{"formula": "Ge7Si9", "sg": "P1", "xc": "HSE06", "calculated least direct gap [eV]": 1.20, "calculated band gap with spin-orbit coupling [eV]": 1.01}
{"formula": "monoclinic Rb3AgF6", "sg": "#14", "xc": "HSE06", "calculated least direct gap [eV]": 3.08}